First-principles data

4H-CSi, (0001) biaxial strain, ε = -1%
functional: GW (G0W0@PBE)
theoretical smallest direct gap: 4.257 eV
lab value: unstrained CSi (cubic, F-43m): smallest direct gap = 6.0 eV (300 K)

KLaO6Ti2 (P4/mmm, No. 123)
functional: HSE06
theoretical smallest direct gap: 3.564 eV

SiGe (Pmma)
functional: GW (G0W0@PBEsol)
theoretical smallest direct gap: 1.044 eV

cubic O3PbTi (Pm-3m, No. 221)
functional: PBEsol
theoretical smallest direct gap: 1.561 eV